Simulation summary

crystal & case & method & remark & result \\
\hline
bare Cu(111) surface & reaction Ru(EtCp)2 → Ru(EtCp)* + EtCp* (Ru(EtCp)2 = bis(ethylcyclopentadienyl)ruthenium) at a full inhibitor layer of acetic acid (bound by AcOH → C2H3O2* + ½ H2; 6.7 per nm²), less one molecule per cell,, 1.48 nm² cell & r²SCAN+rVV10 & an unconfirmed saddle; the inhibitors move aside, over an unknown barrier & reacting Ru-C distance at the transition state, shortest of 5 3.46 Å; reacting Ru-C distance at the transition state, longest of 5 5.16 Å; reacting Ru···Cu separation at the transition state 3.55 Å; reacting C···Cu separation at the transition state 4.56 Å \\
clean (100)-oriented TiN surface & reaction Ru(tmm)(CO)3 → Ru(tmm)(CO)2* + CO* (Ru(tmm)(CO)3 = tricarbonyl(trimethylenemethane)ruthenium) at a full inhibitor layer of butanal (bound by butanal → C4H7O* + ½ H2; 5.6 per nm²), less one molecule per cell,, 1.78 nm² cell & r²SCAN+rVV10 & - & reacting Ru···C separation at the transition state 3.17 Å; reacting C···Ti separation at the transition state 2.23 Å \\
bare Ru(0001) surface & reaction Ru(tmm)(CO)3 → Ru(tmm)(CO)2* + CO* (Ru(tmm)(CO)3 = tricarbonyl(trimethylenemethane)ruthenium) at a full inhibitor layer of 3-hexyne (bound by hexyne → C6H9* + ½ H2; 3.2 per nm²), 1.57 nm² cell & r²SCAN+rVV10 & - & shorter forming-or-breaking Ru-C distance at the TS 2.99 Å; longer of the two reacting Ru-C distances at the TS 3.23 Å \\